Simulation summary

With vdW-DF-cx, we obtain for a nanosheet of monoclinic HgIrCl6 (#5) (1 monolayer) (remark: doubtful: the average over energy may be far from the value at the Fermi level itself, and can even change the other way) a density of states within about 0.2 eV of the Fermi energy of 0.839 states/eV per atom.

With PBEsol, we obtain for a (100) film of YMnPdSi2 (about 8 Å thick, with Re for the outermost Mn) a density of states within about 0.2 eV of the Fermi energy of 0.700 states/eV per atom, a DOS spin polarization near E_F of -37.32 % and a largest atomic spin magnetic moment of 1.055 Bohr magnetons.

Calculations on GdCuGa3 (I4mm) with HSE12 yield a density of states within about 0.2 eV of the Fermi energy of 0.185 states/eV per atom, a DOS spin polarization near E_F of -14.25 % and a largest atomic spin magnetic moment of 7.141 Bohr magnetons.

Calculations on trigonal YScCu2Ga2 (11-20) (#164) (8.5 Å thick film) with HSE12 yield a density of states within about 0.2 eV of the Fermi energy of 0.322 states/eV per atom.

With N12, we obtain for orthorhombic Ta5Mo (#65) a density of states within about 0.2 eV of the Fermi energy of 1.098 states/eV per atom.

With HISS+SOC, we obtain for tetragonal IrPt (100) (#129) (5.5 Å thick film) a density of states within about 0.2 eV of the Fermi energy of 0.725 states/eV per atom.

Calculations on ReO3 (P6/mmm) with vdW-DF-cx yield a density of states within about 0.2 eV of the Fermi energy of 0.194 states/eV per atom and a mean Fermi speed of 7.535 10⁵ m/s.

With LDA, we obtain for Rh4CoAl5 (P4/mmm) a density of states within about 0.2 eV of the Fermi energy of 0.282 states/eV per atom and a largest atomic spin magnetic moment of 0.000 Bohr magnetons.

Calculations on tetragonal Mg8La (110) (#139) (6.8 Å thick film) with LDA yield a density of states within about 0.2 eV of the Fermi energy of 0.601 states/eV per atom.

With PBEsol, we obtain for B1 CeSb (110) (6.6 Å thick film) a density of states within about 0.2 eV of the Fermi energy of 4.474 states/eV per atom, a DOS spin polarization near E_F of 87.99 % and a largest atomic spin magnetic moment of 1.000 Bohr magnetons.

Calculations on tetragonal MgMnSi (100) (#129) (9.5 Å thick film) with BEEF-vdW yield a density of states within about 0.2 eV of the Fermi energy of 0.677 states/eV per atom, a DOS spin polarization near E_F of -12.12 % and a largest atomic spin magnetic moment of 2.649 Bohr magnetons.

Calculations on tetragonal Zr2Ti2BiSb (100) (#107) (7.9 Å thick film) with HLE17 yield a density of states within about 0.2 eV of the Fermi energy of 1.305 states/eV per atom.

With HSE06, we obtain for hexagonal Ca3PdIn3Sn2 (10-10) (#189) (6.5 Å thick film) a density of states within about 0.2 eV of the Fermi energy of 0.640 states/eV per atom.

With HSE06, we obtain for the (10-10) surface of Pd2Bi (P-62m) (6.7 Å film) a density of states within about 0.2 eV of the Fermi energy of 0.412 states/eV per atom.

Calculations on cubic TiTaMoIr (110) (#216) (6.6 Å thick film) with r2SCAN+SOC yield a density of states within about 0.2 eV of the Fermi energy of 0.799 states/eV per atom.

Calculations on tetragonal In2GaTe2Se (#107) with HSE06 yield a density of states within about 0.2 eV of the Fermi energy of 0.400 states/eV per atom.